First-principles data

* gas-phase dissociation ZnMe(NMe2) → Zn(NMe2) + CH3: ωB97M-V//ωB97X-D3(BJ) (remark: not checked against measurements) 0 K bond dissociation energy 3.27 eV
* reaction GeH(NH₂)₂(g) → Ge(NH₂)₂(g) + H(g): ωB97M-V//ωB97X-D3(BJ) (remark: not checked against measurements) 0 K bond dissociation energy 1.11 eV
* reaction PBr₃(g) → PBr₂(g) + Br(g): B2GP-PLYP-D3(BJ)//ωB97X-D3(BJ) (remark: not checked against measurements) 0 K bond dissociation energy 2.52 eV
* gas-phase dissociation GeMe3(NH2) → GeMe2(NH2) + CH3: PBE0-D3(BJ)//ωB97X-D3(BJ) (remark: not checked against measurements) 0 K bond dissociation energy 3.22 eV
* gas-phase dissociation SeMe(iPr) → SeMe + iPr: ωB97M-V//ωB97X-D3(BJ) (remark: not checked against measurements) 0 K bond dissociation energy 2.46 eV
* the gas-phase dissociation SiH2(OH2) → SiH2 + H2O: ωB97M-V//ωB97X-D3(BJ) (remark: not checked against measurements) 0 K bond dissociation energy 0.58 eV
* reaction NbF₂Cl₂(g) → NbF₂Cl(g) + Cl(g): CCSD(T)//ωB97X-D3(BJ) (remark: not checked against measurements) 0 K bond dissociation energy 4.05 eV
* reaction GeBrI₂(g) → GeI₂(g) + Br(g): r2SCAN-D4//ωB97X-D3(BJ) (remark: not checked against measurements) 0 K bond dissociation energy 1.87 eV
* reaction SrI₂(g) → SrI(g) + I(g): B2GP-PLYP-D3(BJ)//ωB97X-D3(BJ) (remark: not checked against measurements) 0 K bond dissociation energy 3.57 eV
* the gas-phase dissociation SnCl3(SMe) → SnCl2(SMe) + Cl: PBE0-D3(BJ)//ωB97X-D3(BJ) (remark: not checked against measurements) 0 K bond dissociation energy 3.49 eV
* reaction BeI₂(g) → BeI(g) + I(g): PBE0-D3(BJ)//ωB97X-D3(BJ) (remark: not checked against measurements) 0 K bond dissociation energy 3.94 eV
* reaction C₂F₅Cl(g) → C₂F₅(g) + Cl(g), parent molecule: chloropentafluoroethane: CCSD(T)//ωB97X-D3(BJ) (remark: not checked against measurements) 0 K bond dissociation energy 3.62 eV
* reaction SbS(g) → Sb(g) + S(g): B2GP-PLYP-D3(BJ)//ωB97X-D3(BJ) (remark: not checked against measurements) 0 K bond dissociation energy 3.58 eV
* gas-phase Ru(C₂H₄)(CO)₄ fragmentation yielding Ru(C₂H₄)(CO)₃ and CO: PBE0-D3(BJ)//ωB97X-D3(BJ) (remark: not checked against measurements) 0 K bond dissociation energy 1.49 eV
* reaction NbOF(g) → NbO(g) + F(g): r2SCAN-D4//ωB97X-D3(BJ) (remark: not checked against measurements) 0 K bond dissociation energy 5.85 eV
* gas-phase dissociation InMe(iBu) → In(iBu) + CH3: CCSD(T)//ωB97X-D3(BJ) (remark: not checked against measurements) 0 K bond dissociation energy 1.09 eV
* reaction SbH₂Cl(g) → SbHCl(g) + H(g): PBE0-D3(BJ)//ωB97X-D3(BJ) (remark: not checked against measurements) 0 K bond dissociation energy 2.60 eV
* gas-phase SO₂(OH) fragmentation yielding SO₂ and OH: CCSD(T)//ωB97X-D3(BJ) (remark: not checked against measurements) 0 K bond dissociation energy 1.07 eV
* gas-phase dissociation HfEtCl → HfCl + C2H5: r2SCAN-D4//ωB97X-D3(BJ) (remark: not checked against measurements; the spin-orbit correction may lower a closed shell slightly too much) 0 K bond dissociation energy 2.90 eV
* gas-phase dissociation Li(Me-amd) → Li + Me-amd, Me-amd: N,N'-dimethylacetamidinato: r2SCAN-D4//ωB97X-D3(BJ) (remark: not checked against measurements) 0 K bond dissociation energy 3.53 eV
* gas-phase dissociation AuMe(CO) → AuMe + CO: ωB97M-V//ωB97X-D3(BJ) (remark: not checked against measurements) 0 K bond dissociation energy 1.43 eV
* reaction TaCl₂Br₃(g) → TaCl₂Br₂(g) + Br(g): PBE0-D3(BJ)//ωB97X-D3(BJ) (remark: not checked against measurements) 0 K bond dissociation energy 2.93 eV
* reaction GeFCl₃(g) → GeCl₃(g) + F(g): r2SCAN-D4//ωB97X-D3(BJ) (remark: not checked against measurements) 0 K bond dissociation energy 4.99 eV
* gas-phase IrF₂(NH₂) fragmentation yielding IrF₂ and NH₂: ωB97M-V//ωB97X-D3(BJ) (remark: not checked against measurements) 0 K bond dissociation energy 2.45 eV
* the gas-phase dissociation CoCl(NH2) → CoCl + NH2: B2GP-PLYP-D3(BJ)//ωB97X-D3(BJ) (remark: not checked against measurements; an electronic state is unsure; spin-contaminated) 0 K bond dissociation energy 3.75 eV
* the gas-phase dissociation ZrF2(NMe2) → ZrF(NMe2) + F: ωB97M-V//ωB97X-D3(BJ) (remark: not checked against measurements; a ground state's spin is unsure) 0 K bond dissociation energy 7.06 eV
* the gas-phase dissociation tBuOH → OtBu + H, parent molecule: tert-butanol: r2SCAN-D4//ωB97X-D3(BJ) (remark: not checked against measurements) 0 K bond dissociation energy 4.25 eV
* reaction WSF(g) → WS(g) + F(g): PBE0-D3(BJ)//ωB97X-D3(BJ) (remark: not checked against measurements; a ground state's spin is unsure) 0 K bond dissociation energy 6.13 eV
* reaction GeH₂I(g) → GeHI(g) + H(g): PBE0-D3(BJ)//ωB97X-D3(BJ) (remark: not checked against measurements) 0 K bond dissociation energy 1.94 eV
* the gas-phase dissociation CFCl2 → CFCl + Cl: PBE0-D3(BJ)//ωB97X-D3(BJ) (remark: not checked against measurements) 0 K bond dissociation energy 2.81 eV
* reaction SnH₂Br₂(g) → SnHBr₂(g) + H(g): B2GP-PLYP-D3(BJ)//ωB97X-D3(BJ) (remark: not checked against measurements) 0 K bond dissociation energy 2.88 eV
* gas-phase dissociation GaHMeCl → GaHCl + CH3: r2SCAN-D4//ωB97X-D3(BJ) (remark: not checked against measurements) 0 K bond dissociation energy 2.94 eV